Computed values

We ran r2SCAN on cubic BN (F-43m) with C at 6.25% of the N positions and a dopant density of 5.3 × 10²¹ /cm³ (periodic array of neutral dopants, at the undoped r2SCAN lattice, no spin-orbit coupling) (remark: the same calculation in HSE06 missed its lab check; the mass is rough, as the band is strongly mixed) and found that its optical effective mass of holes m*_opt is 0.786 m_0 and its bare free-carrier plasmon energy is 3.05 eV.
When BAs:Ge (F-43m, [Ge] = 1.1×10²¹ cm⁻³, 3.12% of the As sublattice) (periodic array of neutral dopants, at the undoped r2SCAN lattice, no spin-orbit coupling) is calculated with HSE06 on r2SCAN geometries (remark: this method missed its lab check), the optical effective mass of holes m*_opt is 0.354 m_0 and the bare free-carrier plasmon energy is 2.11 eV.
We ran HSE06 on r2SCAN geometries on heavily Be-doped InAlP2 (P-4m2) with 6.25% substitution on the Al sublattice (6.8×10²⁰ cm⁻³) (ordered alloy, periodic array of neutral dopants, at the undoped r2SCAN lattice, no spin-orbit coupling) (remark: this method missed its lab check) and found that its optical effective mass of holes m*_opt is 0.629 m_0 and its bare free-carrier plasmon energy is 1.22 eV.
When 2H-phase MoSe2 (P63/mmc) with 2.08% Sb-for-Se substitution (dopant concentration 6.7×10²⁰ cm⁻³) (bulk layered crystal, periodic array of neutral dopants, at the undoped r2SCAN+rVV10 lattice, no spin-orbit coupling) is calculated with r2SCAN on r2SCAN+rVV10 geometries (remark: the same calculation in HSE06 missed its lab check; the mass is rough, as the band is strongly mixed; the sampled k-points may miss some valleys), the optical effective mass of holes m*_opt is 1.13 m_0 and the bare free-carrier plasmon energy is 0.908 eV.